First-principles data

Q: What does LDA + Kubo-Greenwood on PBEsol geometries give for amorphous-phase Ta60Si15N25 (rapidly cooled from the melt, vibrations excluded) (remark: the same calculation in r2SCAN missed its lab check on glasses; a learned potential made the glass)?
A: The residual resistivity is 187 μΩ cm.

Task: estimate the r²SCAN + Kubo-Greenwood on PBEsol geometries result for randomly distributed substitutional Mo on Al sites in Mo3Al (Pm-3n, no. 223) (concentration 12% on the aluminum sublattice, 3.1 per 100 sites overall, frozen ions, orientationally averaged) (remark: not checked against measurements).
Answer: residual resistivity 85.4 μΩ cm and residual resistivity per defect concentration 27 μΩ cm per % of sites

Task: estimate the LDA + Kubo-Greenwood on PBEsol geometries result for randomly placed O atoms on N sites in W2N (I41/amd) (3.1 per 100 lattice sites, or 9% of the N sites, atoms at rest, averaged over directions) (remark: not checked against measurements).
Answer: residual resistivity 27.8 μΩ cm and residual resistivity per defect concentration 8.9 μΩ cm per % of sites

Task: estimate the r²SCAN + Kubo-Greenwood on PBEsol geometries result for site-exchange disorder in Al3Ti (I4/mmm, no. 139) (tetragonal D0_22, chemical long-range order 0.00 (ordered: 1, random: 0), frozen lattice, mean over directions) (remark: not checked against measurements; a cell changed shape, which a film might not allow).
Answer: residual resistivity 115 μΩ cm

Q: What does PBEsol + Kubo-Greenwood give for randomly distributed substitutional Si on Ta sites in TaC (Fm-3m, no. 225) (concentration 12% on the tantalum sublattice, 5.8 per 100 sites overall, frozen ions, orientationally averaged) (remark: not checked against measurements)?
A: The residual resistivity is 53.2 μΩ cm and the residual resistivity per defect concentration is 9.2 μΩ cm per % of sites.

Q: What does LDA + Kubo-Greenwood on PBEsol geometries give for randomly placed Ti vacancies in TiSi2 (Cmcm) (3.0 per 100 lattice sites, or 9% of the Ti sites, atoms at rest, averaged over directions) (remark: not checked against measurements)?
A: The residual resistivity is 150 μΩ cm and the residual resistivity per defect concentration is 50 μΩ cm per % of sites.

Q: What does PBEsol + Kubo-Greenwood give for random vacancies on the Rh sublattice of RhSi (Pnma, no. 62) (concentration 6% on the rhodium sublattice, 3.0 per 100 sites overall, frozen ions, orientationally averaged) (remark: not checked against measurements; the host has few or slow carriers, so it may be off severalfold)?
A: The residual resistivity is 236 μΩ cm and the residual resistivity per defect concentration is 79 μΩ cm per % of sites.

Task: estimate the LDA + Kubo-Greenwood on PBEsol geometries result for randomly placed interstitial O atoms in CoSi2 (Fm-3m) (5.8 per 100 lattice sites, atoms at rest, averaged over directions) (remark: not checked against measurements; not fully relaxed).
Answer: residual resistivity 58.7 μΩ cm and residual resistivity per defect concentration 10 μΩ cm per % of sites

Q: What does LDA + Kubo-Greenwood on PBEsol geometries give for randomly distributed substitutional Rh on Si sites in Rh2Si (Pnma, no. 62) (concentration 19% on the silicon sublattice, 6.2 per 100 sites overall, frozen ions, orientationally averaged) (remark: not checked against measurements; may be somewhat high, as the method gives the perfect crystal a resistivity too; the perfect host distorts too)?
A: The residual resistivity is 106 μΩ cm and the residual resistivity per defect concentration is 17 μΩ cm per % of sites.

Q: What does PBEsol + Kubo-Greenwood give for randomly distributed substitutional Al on Hf sites in HfN (Fm-3m, no. 225) (concentration 12% on the hafnium sublattice, 5.8 per 100 sites overall, frozen ions, orientationally averaged) (remark: not checked against measurements)?
A: The residual resistivity is 25.4 μΩ cm and the residual resistivity per defect concentration is 4.4 μΩ cm per % of sites.

Task: estimate the r²SCAN + Kubo-Greenwood on PBEsol geometries result for site-exchange disorder in TiAl (P4/mmm, no. 123) (degree of long-range order η = 0.00, 1 for perfect order, 0 for a random alloy, no lattice vibrations, isotropic average) (remark: not checked against measurements).
Answer: residual resistivity 162 μΩ cm

Task: estimate the PBEsol + Kubo-Greenwood result for randomly distributed B interstitials in Ti (P6_3/mmc, no. 194) (N_defects/N_sites = 12.0/100, static ions, directional average) (remark: not checked against measurements; the lattice partly rebuilt itself on relaxing; a cell changed shape, which a film might not allow).
Answer: residual resistivity 165 μΩ cm and residual resistivity per defect concentration 14 μΩ cm per % of sites

Q: What does r²SCAN + Kubo-Greenwood on PBEsol geometries give for site-exchange disorder in Ti3Al (P6_3/mmc, no. 194) (degree of long-range order η = 0.75, 1 for perfect order, 0 for a random alloy, no lattice vibrations, isotropic average) (remark: not checked against measurements; unreliable and perhaps mostly an artifact, as the method gives even the perfect crystal a sizable resistivity; the host has few or slow carriers, so it may be off severalfold)?
A: The residual resistivity is 202 μΩ cm.

Q: What does LDA + Kubo-Greenwood on PBEsol geometries give for randomly distributed substitutional H on N sites in ZrN (Fm-3m, no. 225) (concentration 24% on the nitrogen sublattice, 12.0 per 100 sites overall, frozen ions, orientationally averaged) (remark: not checked against measurements)?
A: The residual resistivity is 149 μΩ cm and the residual resistivity per defect concentration is 12 μΩ cm per % of sites.

Task: estimate the r²SCAN + Kubo-Greenwood on PBEsol geometries result for randomly distributed substitutional Si on W sites in W (Im-3m, no. 229) (N_defects/N_sites = 3.0/100, static ions, directional average) (remark: not checked against measurements; spin-orbit coupling, which is left out, would probably raise it).
Answer: residual resistivity 26.3 μΩ cm and residual resistivity per defect concentration 8.8 μΩ cm per % of sites

Task: estimate the PBEsol + Kubo-Greenwood result for randomly distributed C interstitials in Ru (P6_3/mmc, no. 194) (N_defects/N_sites = 6.2/100, static ions, directional average) (remark: not checked against measurements).
Answer: residual resistivity 22.7 μΩ cm and residual resistivity per defect concentration 3.6 μΩ cm per % of sites

Task: estimate the LDA + Kubo-Greenwood on PBEsol geometries result for randomly placed Al vacancies in Al3Sc (Pm-3m) (5.8 per 100 lattice sites, or 8% of the Al sites, atoms at rest, averaged over directions) (remark: not checked against measurements).
Answer: residual resistivity 69.2 μΩ cm and residual resistivity per defect concentration 12 μΩ cm per % of sites

Q: What does r²SCAN + Kubo-Greenwood on PBEsol geometries give for randomly distributed substitutional H on N sites in TaN (P-6m2, no. 187) (concentration 6% on the nitrogen sublattice, 2.9 per 100 sites overall, frozen ions, orientationally averaged) (remark: not checked against measurements; unreliable and perhaps mostly an artifact, as the method gives even the perfect crystal a sizable resistivity; the host has few or slow carriers, so it may be off severalfold)?
A: The residual resistivity is 511 μΩ cm and the residual resistivity per defect concentration is 170 μΩ cm per % of sites.

Task: estimate the r²SCAN + Kubo-Greenwood on PBEsol geometries result for site-exchange disorder in Al2Lu (Fd-3m, no. 227) (degree of long-range order η = 0.76, 1 for perfect order, 0 for a random alloy, no lattice vibrations, isotropic average) (remark: not checked against measurements).
Answer: residual resistivity 116 μΩ cm

Q: What does r²SCAN + Kubo-Greenwood on PBEsol geometries give for antisite disorder in Ru2Al3 (I4/mmm) (long-range order parameter 0.90, where 1 is ordered and 0 random, atoms at rest, averaged over directions) (remark: not checked against measurements; run without spin, though such a defect may be magnetic)?
A: The residual resistivity is 208 μΩ cm.

Task: estimate the LDA + Kubo-Greenwood on PBEsol geometries result for random vacancies on the Mo sublattice of MoSi2 (I4/mmm, no. 139) (concentration 10% on the molybdenum sublattice, 3.2 per 100 sites overall, frozen ions, orientationally averaged) (remark: not checked against measurements; over 15% unsure, as the sampled cells differ; the extrapolation to zero broadening is over 20% unsure; the cells have too few levels near the Fermi level for a sure extrapolation; the true value may be far higher, owing to localization; the host has few or slow carriers, so it may be off severalfold).
Answer: residual resistivity 686 μΩ cm and residual resistivity per defect concentration 220 μΩ cm per % of sites

Task: estimate the r²SCAN + Kubo-Greenwood on PBEsol geometries result for site-exchange disorder in PtSi (Pnma, no. 62) (degree of long-range order η = 0.90, 1 for perfect order, 0 for a random alloy, no lattice vibrations, isotropic average) (remark: not checked against measurements; the perfect host distorts too; part may come from the host's own distortion).
Answer: residual resistivity 120 μΩ cm

Q: What does PBEsol + Kubo-Greenwood give for random vacancies on the N sublattice of Mo2N (I4_1/amd, no. 141) (concentration 9% on the nitrogen sublattice, 3.1 per 100 sites overall, frozen ions, orientationally averaged) (remark: not checked against measurements; the perfect host distorts too; even the perfect host changes shape in PBEsol, so it may not keep this structure)?
A: The residual resistivity is 55.4 μΩ cm and the residual resistivity per defect concentration is 18 μΩ cm per % of sites.

Task: estimate the LDA + Kubo-Greenwood on PBEsol geometries result for randomly placed Ti vacancies in TiC (Fm-3m) (12.0 per 100 lattice sites, or 24% of the Ti sites, atoms at rest, averaged over directions) (remark: not checked against measurements; many defects may have changed form on relaxing; some light atoms bonded to each other; not fully relaxed).
Answer: residual resistivity 259 μΩ cm and residual resistivity per defect concentration 22 μΩ cm per % of sites